Simulation summary

optB86b-vdW run on ordered GeS0.2Se0.4Te0.4 (R3m) finished: computed band gap = 0.27 eV
WC run on B2Pt (Pmmn) finished: computed band gap = 0.00 eV
SG4 run on 4H-Ge (P63/mmc) finished: computed band gap = 0.00 eV
HSE06 hybrid DFT run on Mo3Nb5 (P4/mmm), at 6 GPa finished: computed band gap = 0.00 eV